Formula & Symmetry & System & Functional & Remark & Result \\
\hline
gas-phase reaction Mn(OAc)2 → Mn(OAc) + OAc & - & - & a collision-limit estimate on ωB97M-V//PBE0-D3(BJ) & not checked against measurements; the functionals disagree widely & upper-limit estimate of log10(k∞ / s⁻¹) at T = 200 °C -33.3; upper-limit estimate of log10(k∞ / s⁻¹) at T = 300 °C -24.0; upper-limit estimate of log10(k∞ / s⁻¹) at T = 400 °C -17.4 \\
parallel bilayer of GaSe-type AlS on H-MoTe2 with its upper layer shifted 5/12 of the cell's long diagonal from AbA AbbA stacking & - & sites lettered from the bottom, anions in capitals, strained to a common lattice, AbA BccB is at 1/3 & r2SCAN+rVV10 & not checked against measurements & energy relative to AbA BccB stacking 8.37 meV per unit cell; interlayer distance between facing atomic planes 3.504 angstrom; electrostatic potential of the top vacuum region relative to the bottom one 74.5 mV \\
Rh(111) surface reaction step Zn(C₂H₅)(s) + RhF₆(s) → Zn(C₂H₅)F(s) + RhF₅(s), with (s) denoting an adsorbed surface species & - & - & rev-vdW-DF2 & this method puts whole depositions too far uphill & reaction energy relative to isolated adsorbed species, without coadsorbate interactions -1.36 eV \\
gaseous GeCl3I & - & name: trichloroiodogermane & B2GP-PLYP-D3(BJ)//ωB97X-D3(BJ) & not checked against measurements & first adiabatic ionization energy 9.85 eV; AEA 2.19 eV \\
(001) silicon with HfO₂ over an interlayer of SiO₂ & - & Si dangling bond (backed by two Si and one O) with added Cl (charge 0; 0.2 Å into the Si from the Si/SiO2 interface at the channel's upper face; nearest its centre are Cl at 1.0 Å, Si at 1.0 Å and O at 2.3 Å) in a stack & PBEsol on HSE06 geometries & atoms' shifts narrowly missed their lab check; one small model of the interface & initial-state shift in the 2p binding energy of one silicon atom caused by the defect centered 4.0 Å away 0.03 eV; initial-state shift in the 2p binding energy of one silicon atom caused by the defect centered 4.1 Å away 0.00 eV; initial-state shift in the 2p binding energy of one silicon atom caused by the defect centered 4.3 Å away -0.02 eV; mean initial-state Si 2p core-level shift (CLS) in binding energy due to the defect for 2 atoms at 4.4 Å from its centre 0.00 eV \\
NiP₃ & Im-3 & after r2SCAN structural relaxation & r2SCAN + Boltzmann transport with a constant relaxation time & this method missed its lab check on Hall coefficients for a constant mean free path & low-field Hall coefficient R0 at T = 295 K 1.67 ×10⁻¹⁰ m³/C \\
F* on Si-terminated PtSi(011) (lattice axes b < a < c) & - & - & r2SCAN+rVV10//rev-vdW-DF2 & the same calculation in rev-vdW-DF2 missed its lab check on binding energies & harmonic ΔG_ads at 200 °C, 10 Pa -4.68 eV; harmonic ΔG_ads at 300 °C, 10 Pa -4.47 eV; harmonic ΔG_ads at 400 °C, 10 Pa -4.26 eV \\
initially bare Si(100), with buckled dimers (p(2×2)), after adsorbing 13.5 Br per nm² & - & removal of one surface atom as SiBr4(g), 1.18 nm² cell & r2SCAN+rVV10 & not checked against measurements; a rebuilt layer, which a real surface needn't reach; an upper bound & removal energy at the easiest site found, with any ligands taken from the surface 1.32 eV \\
Al & Fm-3m & under uniaxial tension along [211], all other stress components relaxed & r2SCAN & past the first instability in r2SCAN & lateral strain in the [01-1] direction at 15% elongation -2.2 %; lateral strain in the [01-1] direction at 17.5% elongation -2.3 %; lateral strain in the [01-1] direction at 20% elongation -2.4 %; lateral strain in the [01-1] direction at 22.5% elongation -2.4 % \\
amorphous In-Ga-Zn oxide (In:Ga:Zn = 3:1:2) & - & O atom (bonded to 2 In and 2 Zn at 1.96 to 2.22 Å), defect-free, quenched sample 4 & HSE06 on r2SCAN geometries & such values missed their lab check; a learned potential made the glass & C_Q (e²qQ/h) of ¹⁷O -1.34 MHz \\
gas-phase reaction PH2(NHtBu) → PH2(NH2) + Me2C=CH2 & - & - & CCSD(T)//PBE0-D3(BJ) & not checked against measurements & reaction enthalpy ΔHr at T = 298 K 71.5 kJ/mol \\
elementary step SiCl₃CH₃* → SiCl₂CH₃* + Cl* on the Si-terminated (011) surface of IrSi (axes b < a < c) & - & - & rev-vdW-DF2 & further bonds break past the saddle & length of the breaking Si-Cl bond in the transition state 2.23 angstrom; imaginary frequency of the transition state (magnitude, rigid slab) 92 1/cm; q_ads(TS), net Bader charge -0.30 e; zero-point energy correction to the forward activation energy -0.02 eV \\
gaseous GaH2Me & - & name: dihydrido(methyl)gallium & ωB97M-V//ωB97X-D3(BJ) & - & Ga 4p character of the added electron's orbital in the geometry-optimised anion 74 %; Ga 4s character of the added electron's orbital in the geometry-optimised anion 11 %; H 1s character of the added electron's orbital in the geometry-optimised anion 7 %; excess-electron orbital weight outside the occupied free-atom shells (relaxed anion) 5 %; √⟨r²⟩ of the excess-electron orbital at the anion's equilibrium structure 2.2 angstrom \\
aqueous oxidation of the Si-Si bond of SiH3-SiH3 (a cluster model of silicon) by peracetic acid & - & +3 explicit H2O, 1 M etchant, 1-step oxidation & DLPNO-CCSD(T)/CBS//B3LYP-D4 plus ωB97M-V/SMD solvation & this method missed its lab check & largest free energy barrier at 25 °C measured from the reactants or any preceding minimum 115.1 kJ/mol; common logarithm of the transition-state theory (TST) rate per bond per second in 1 molar etchant at 25 °C -7.4 \\
amorphous In-Ga-Zn oxide (In:Ga:Zn = 2:1:3) & - & nearest metal to an H on metal at an O vacancy holding one H (charge -1; with two electrons trapped on metals) & r2SCAN ΔSCF & not checked against measurements; a learned potential made the glass; some sites may ionize in a larger cell; some sites include a lasting rearrangement of the glass; most sites are probably less stable than at charge +1 & 1σ width of the Zn 2p core-level shift (CLS) distribution for the 5 sites where that species is Zn 0.26 eV \\
gas-phase dissociative electron attachment e⁻ + SiH2(iBu) → SiH2 + iBu⁻ & - & - & PBE0-D3(BJ)//ωB97X-D3(BJ) & not checked against measurements & Eth (thermochemical, 0 K) 2.85 eV \\
TiN & Fm-3m & Zn replacing N & RPBE on r2SCAN geometries & not checked against measurements & Zn impurity formation energy, referenced to bulk Zn and N₂ 6.40 eV \\
substrate-free ZrO₂ film with a thickness of 6 cation layers, cut parallel to the (100) plane of the polar Pca21 crystal & - & polar axis c, 1×2 cell, bare, doped with 1 La for Zr and 1 interstitial H per 51 Å² cell, dopants in the second cation layer & PBEsol on r2SCAN+rVV10 geometries & the same calculation in r2SCAN+rVV10 missed its lab check; includes a move of the H to the surface & La segregation energy with respect to the middle of the slab (negative values favour segregation) -0.891 eV per La \\
tetragonal (P42/nmc) HfO2 with Ce on 3.12% of the cation sites & - & stress-free, one quasi-random Hf31CeO64 cell & r2SCAN+rVV10 & not checked against measurements & ⟨ε∞⟩ 4.84 \\
perovskite (SrTiO₃)_4 containing 1 substitutional Ge at Ti positions & - & P4/m structure at its equilibrium lattice parameters & r2SCAN+rVV10 & not checked against measurements & largest oxygen shift from the ideal position 0.12 angstrom \\
amorphous WO3 with 4.1 OH per nm² (a model of tungsten's native oxide) & - & reaction AcOH → OAc* + H* (by O-H scission; AcOH = acetic acid), 1.46 nm² cell, gas at 10 Pa & transition-state theory on r2SCAN+rVV10 & this method missed its lab check on sticking probabilities; a higher saddle may lie on the way; an unconfirmed saddle; one patch of a glass that a learned potential made; the product can fall back, so it assumes a further step that takes 1 s; with estimated vibrations & log10 of the site-normalised net rate (s⁻¹) at 150 °C, parallel reactions not considered -3.0; log10 of the site-normalised net rate (s⁻¹) at 250 °C, parallel reactions not considered -4.8; log10 of the site-normalised net rate (s⁻¹) at 350 °C, parallel reactions not considered -6.0; log10 of the site-normalised net rate (s⁻¹) at 450 °C, parallel reactions not considered -6.9 \\
BiI₂⁺ formation from gas-phase BiI₃ (e⁻ + BiI₃ → BiI₂⁺ + I + 2e⁻) & - & - & PBE0-D3(BJ)//ωB97X-D3(BJ) & not checked against measurements & Eth (thermochemical, 0 K) 9.68 eV \\
aqueous [CrF2(OH)(H2O)3] & - & octahedral, quartet & ωB97M-V/SMD//B3LYP-D4 with no outer waters & - & E_HOMO -9.732 eV; ε_LUMO (orbital may be diffuse) 0.564 eV; Gibbs energy of solvation in a continuum solvent -189.8 kJ/mol; dipole moment 10.16 D \\
reaction 5 Al(C2H5)3(g) + TiCl4(g) → TiAl(s) + 4 Al(C2H5)2Cl(g) + 7/2 C2H4(g) + 7/2 C2H6(g) & - & - & optB88-vdW//rev-vdW-DF2 & this method missed its lab check, putting depositions too far uphill & electronic contribution to the reaction energy -0.16 eV; Gibbs reaction energy at 200 °C, all gases at 1 bar each -3.38 eV; Gibbs reaction energy at 300 °C, all gases at 1 bar each -4.03 eV; Gibbs reaction energy at 400 °C, all gases at 1 bar each -4.64 eV \\